Calculated properties

SrTiO3 (space group R3m), +1.5% biaxial strain in the (11-20) plane / DFT-PBE / c lattice constant 6.963 Å / crystallographic density D_x 4.832 g/cc; vs measured: unstrained SrTiO3 (Pm-3m): density 5.123 g/cm³ (298 K)
MnFe2CoPt2 (space group P2/m) / DFT-PBE (remark: doubtful) / formation energy per atom -0.12 eV/atom
t-elemental selenium / HSEsol / computed energy band gap 1.02 eV; vs measured: band gap 1.86 eV
KNbO3 (space group Pm-3m) / MACE-MPA-0 (machine-learned potential) (remark: without LO-TO splitting) / highest optical phonon frequency at Γ 444 cm^-1; vs measured: highest zone-centre phonon 815 cm⁻¹ (cubic, 1180 K, LO3 mode, IR reflectance)
Zr2TiWSi4 (space group Pmm2) / PET-OMat-S (machine-learned potential) / V/N 16.6 Å^3/atom
ordered Ga0.5Al0.5As (space group P3m1), +2.4% biaxial strain in the (0001) plane / HSE06@PBE / computed energy band gap 1.33 eV
MgCd2SeTe2 (space group Cm) / DFT-PBE / formation energy per atom -0.71 eV/atom
ScInGa2O6 (space group R3), -1.5% biaxial strain in the (0001) plane / DFT-r2SCAN / strain component in the direction normal to (0001) 1.333 %
SrPbZrTiO6 (space group P4mm), +1.5% uniaxial strain along [001] / MACE-MPA-0 (machine-learned potential) / strain energy 0.570 meV per atom / uniaxial normal stress (compression negative) 0.807 GPa
TaWMo2S8 (space group P3m1) / DFT (LDA) / computed energy band gap 0.00 eV
Ca3Mg3N4 (space group P2/m) / PET-OMat-S (machine-learned potential) / V/N 16.2 Å^3/atom
Co2Ni5 (space group Immm), +1% uniaxial strain along [100] / PET-OMat-S (machine-learned potential) / strain energy 0.854 meV per atom / uniaxial normal stress (compression negative) 2.472 GPa
tetragonal TiRh, -3% biaxial strain in the (110) plane, other dimensions held / DFT-PBE / avg. NN distance r_NN 2.620 Å / shortest Ti nearest-neighbour distance 2.620 Å / largest Ti–ligand distance in the first coordination shell 2.916 Å
Nb3MoSe8 (space group Pmm2) / rev-vdW-DF2 / largest Mo–ligand distance in the first coordination shell 2.564 Å
ZrRuCo5Ge6 (space group Cmm2) / DFT-PBEsol / largest Zr–ligand distance in the first coordination shell 3.225 Å
HfTiTaN3 (space group P3m1) / PET-OMAD-S (machine-learned potential) / V/N 10.4 Å^3/atom
Ti4VCN4 (space group R3m), +1% uniaxial strain along [0001] / DFT-PBE / V/N 9.5 Å^3/atom
TlY2CuS4 (space group Cmcm) / r²SCAN+rVV10 / V/N 22.6 Å^3/atom
HfSnS4 (space group P3m1), +1.5% shear strain between [1-100] and [11-20] / GW (G₀W₀@PBE) / computed lowest direct band-gap energy E_dir 2.595 eV
cubic perovskite RbZnF3 (space group Pm-3m), +1.5% biaxial strain in the (111) plane, other dimensions held / WC+SOC / electron effective mass m* 0.41 m_e
AgCuAl3 (space group Cm), +2.4% uniaxial strain along [100] / DFT (LDA) / DOS near E_F (about ±0.2 eV) 0.321 states/eV per atom / strain energy 2.399 meV per atom / uniaxial normal stress (compression negative) 1.542 GPa
PtCuAl3 (space group P-3m1) / DFT-r2SCAN / DOS near E_F (about ±0.2 eV) 0.157 states/eV per atom
Ti7SiC8 (space group P3m1) / GFN1-xTB (tight binding) / V/N 11.3 Å^3/atom
MoNi (space group P4/mmm), -0.8% biaxial strain in the (001) plane / rSCAN / DOS near E_F (about ±0.2 eV) 0.994 states/eV per atom / average v_F 4.146 10⁵ m/s